[r2SCAN ΔSCF on r2SCAN+rVV10 geometries] chlorinated m-HfO2(-111) with 2.3 terminal Cl per nm² plus 6.9 bridging Cl per nm², C atom (bonded to 3 H and O) of intact adsorbed MeOH, adsorption density 0.76 nm⁻² (remark: its lab check passed, but had no case like this): C 1s BE (vs. E_vac of the adsorbate-free surface, one-point calibration to experiment) = 292.33 eV